Calculations on the (11-20) LiO3Os surface (No. 167) (film 7.6 angstroms in thickness) with DFT (PBEsol) yield a surface energy σ of 1.43 J m-2.
Calculations on the (010) surface of CuAuTe (Cmcm) (8.9 Å film) with MACE-MPA-0 (machine-learned potential) yield a surface energy σ of 0.19 J m-2.
With PET-MAD-S 1.6 (machine-learned potential), we obtain for the (11-20) CuTi surface (No. 187) (film 5.4 angstroms in thickness) a surface energy σ of 1.73 J m-2.
Calculations on the (100) CdCu2S4Ti surface (No. 121) (film 10.9 angstroms in thickness) with DFT (r2SCAN) (remark: doubtful: it includes the strain energy of another functional's geometry) yield a surface energy σ of 0.83 J m-2.
With WC, we obtain for the (100) MoSi6W2 surface (No. 69) (film 9.1 angstroms in thickness) (remark: doubtful: it includes the strain energy of another functional's geometry) a surface energy σ of 2.56 J m-2.
Calculations on the (11-20) AlAs4Ga2In surface (No. 160) (film 6.2 angstroms in thickness) with AM05 (remark: doubtful: it includes the strain energy of another functional's geometry) yield a surface energy σ of 0.64 J m-2.
With DFT (PBE), we obtain for the (110) rutile HfO2 surface (film 13.8 angstroms in thickness) a surface energy σ of 0.91 J m-2.
Calculations on the (100) surface of Cs2Se3 (Cmc21) (8.1 Å film) with PET-OMAD-S (machine-learned potential) yield a surface energy σ of 0.17 J m-2.
Calculations on the (11-20) surface of wurtzite BP (P63mc) (4.7 Å film) with PET-OMat-S (machine-learned potential) yield a surface energy σ of 1.70 J m-2.
With PET-MAD-S 1.6 (machine-learned potential), we obtain for the (11-20) surface of α-GeTe (R3m) (10.4 Å film) a surface energy σ of 0.42 J m-2.
With vdW-DF-cx, we obtain for the (001) scheelite-type GeO4Zr surface (film 7.9 angstroms in thickness) (remark: doubtful: it includes the strain energy of another functional's geometry) a surface energy σ of 1.36 J m-2.
Calculations on the (010) C3HfNbTa surface (No. 44) (film 11.2 angstroms in thickness) with WC (remark: doubtful: it includes the strain energy of another functional's geometry) yield a surface energy σ of 1.93 J m-2.
With DFT (PBEsol), we obtain for the (100) surface of ScAuGe (P4/nmm) (4.8 Å film) (remark: doubtful: it includes the strain energy of another functional's geometry) a surface energy σ of 0.87 J m-2.
With PET-OMat-S (machine-learned potential), we obtain for the (11-20) CoIrNiSi6 surface (No. 156) (film 7.7 angstroms in thickness) a surface energy σ of 1.33 J m-2.
With SevenNet-0 (machine-learned potential), we obtain for the (10-10) AlN3Sc2 surface (No. 164) (film 8.1 angstroms in thickness) a surface energy σ of 2.52 J m-2.
With PET-OMAD-S (machine-learned potential), we obtain for the (11-20) Ge3La3Sc surface (No. 187) (film 9.4 angstroms in thickness) a surface energy σ of 0.87 J m-2.
Calculations on the (11-20) Al2Co surface (No. 164) (film 5.5 angstroms in thickness) with BLYP yield a surface energy σ of 1.06 J m-2.
Calculations on the (110) surface of half-Heusler LuPtBi (F-43m) (9.4 Å film) with MACE-MPA-0 (machine-learned potential) yield a surface energy σ of 0.90 J m-2.
With PBE+D3(BJ), we obtain for the (110) LiN3Si2 surface (No. 36) (film 9.1 angstroms in thickness) (remark: doubtful: it includes the strain energy of another functional's geometry) a surface energy σ of 2.17 J m-2.
Calculations on the (110) MoNi4 surface (No. 87) (film 8.1 angstroms in thickness) with DFT (PBE) yield a surface energy σ of 2.47 J m-2.
With TPSS, we obtain for the (110) surface of ZnO (F-43m) (9.7 Å film) (remark: doubtful: it includes the strain energy of another functional's geometry) a surface energy σ of 0.94 J m-2.
Calculations on the (010) AgAu surface (No. 59) (film 12.1 angstroms in thickness) with DFT (PBEsol) yield a surface energy σ of 1.15 J m-2.
Calculations on the (001) rutile IrO2 surface (film 6.3 angstroms in thickness) with DFT (PBE) (remark: doubtful: it includes the strain energy of another functional's geometry) yield a surface energy σ of 2.26 J m-2.
Calculations on the (100) Al2NiTa surface (No. 119) (film 3.8 angstroms in thickness) with PET-OMat-S (machine-learned potential) yield a surface energy σ of 1.66 J m-2.